First-principles data

Q: What does r²SCAN-D4/SMD//B3LYP-D4 give for the cleavage of the Zr–O bond by H3PO4 in water for the Zr(OH)F2-OZr(OH)3 cluster model of ZrO2 (3 further explicit waters, etchant at 1 mol/L, a path on which the metal first binds the new group) (remark: this method missed its lab check; includes the metal's uptake of water; the metal may hold too few waters; forms with a further bridge, which can be much lower, were left out)?
A: The Gibbs free energy at 25 °C of the 3rd intermediate (bond uncleaved, newly coordinated non-aqua ligand on the metal) minus that of the isolated reactants is -136.7 kJ/mol, the Gibbs free energy of the fourth transition state (Zr-O bond cleavage) relative to the separated reactants at 25 °C is -91.0 kJ/mol and the Gibbs free energy of the product complex relative to the separated reactants at 25 °C is -109.4 kJ/mol.

Task: estimate the PBE0-D3(BJ)/SMD//B3LYP-D4 result for the aqueous cleavage of the Si-N bond of Si(NH2)2(OH)-N(SiH3)2 (a cluster model of silicon nitride) by F⁻ with NH4⁺ (3 further explicit waters, etchant at 1 mol/L, its parts already together, associative path) (remark: this method missed its lab check).
Answer: relative Gibbs energy of intermediate 3 (adduct, 25 °C, separated reactants = 0) -20.5 kJ/mol, relative Gibbs energy of TS4 (2 H transfers, 25 °C, separated reactants taken as zero) 46.5 kJ/mol, ΔG for forming the fourth intermediate, an adduct, from the isolated reactants at 25 °C 41.2 kJ/mol, G(TS5, Si–N cleavage) − G(separated reactants) at 25 °C 42.5 kJ/mol and Gibbs free energy of the product complex relative to the separated reactants at 25 °C -33.4 kJ/mol

Task: estimate the LC-ωPBE-D3(BJ)/SMD//B3LYP-D4 result for H3O⁺-assisted hydrolysis of Ge(OH)3–OGe(OH)3 (a cluster mimicking GeO2) at the Ge–O bond in water (6 further explicit waters, etchant at 1 mol/L, associative path) (remark: this method missed its lab check; probably too high, as the hydronium must stay beside the bond).
Answer: relative Gibbs energy of intermediate 3 (adduct, 25 °C, separated reactants = 0) 44.3 kJ/mol, Gibbs free energy of the fourth transition state (Ge-O bond cleavage) relative to the separated reactants at 25 °C 46.1 kJ/mol and Gibbs free energy of the product complex relative to the separated reactants at 25 °C 21.6 kJ/mol

Q: What does PBE0-D3(BJ)/SMD//B3LYP-D4 give for the aqueous-phase hydrolysis of the Si-N linkage by water in the Si(NH2)3-N(CH3)SiH3 cluster representing SiCN (3 further explicit waters, in pure water, associative path) (remark: this method missed its lab check)?
A: The relative Gibbs energy of intermediate 3 (adduct, 25 °C, separated reactants = 0) is 3.9 kJ/mol, the ΔG for forming the fourth intermediate, an adduct, from the isolated reactants at 25 °C is 28.7 kJ/mol and the G(TS5, Si–N cleavage) − G(separated reactants) at 25 °C is 34.6 kJ/mol.